{"compound": "amorphous Al2O3 on amorphous InGaZnO4", "system": "Al atom (bonded to 4 O at 1.74 to 1.81 Å; 3.0 Å from the defect's centre; 1.3 Å into the amorphous Al2O3 from the interface) at an O vacancy (charge +2; 2.0 Å into the amorphous Al2O3 from the interface) in a stack", "method": "HSE06", "remark": "one small model of the interface; includes a wider rearrangement of the stack", "intrinsic-atomic-orbital (IAO) charge of Al (ground state) [e]": 1.35}
{"compound": "Al2O3 on As-terminated GaAs(001)", "system": "Al atom (bonded to 5 O at 1.86 to 1.94 Å and 1 As at 2.79 Å; 1.8 Å into the amorphous Al2O3 from the interface) in a stack", "method": "HSE06", "remark": "one small model of the interface", "intrinsic-atomic-orbital (IAO) charge of Al (ground state) [e]": 1.18}
{"compound": "Al2O3 on cation-terminated In0.5Ga0.5As(001)", "system": "Al atom (bonded to 4 O at 1.85 to 1.92 Å; 2.0 Å from the defect's centre; 4.6 Å into the amorphous Al2O3 from the interface) at an O vacancy (charge 0; 4.5 Å into the amorphous Al2O3 from the interface) in a stack", "method": "HSE06", "remark": "one small model of the interface; the alloy is an ordered stand-in", "intrinsic-atomic-orbital (IAO) charge of Al (ground state) [e]": 1.15}
{"compound": "pseudomorphic Al0.25Ga0.75N on GaN(0001)", "system": "Al atom (bonded to 3 N at 1.88 to 1.89 Å; 1.9 Å from the defect's centre; 1.0 Å into the Al0.25Ga0.75N from the interface at the N face (000-1) of GaN) at an N vacancy (charge 0; spin moment 1 μB; 0.9 Å into the GaN from the interface at the N face (000-1) of GaN) in a stack", "method": "HSE06", "remark": "one small model of the interface; the alloy is an ordered stand-in", "intrinsic-atomic-orbital (IAO) charge of Al (ground state) [e]": 0.94}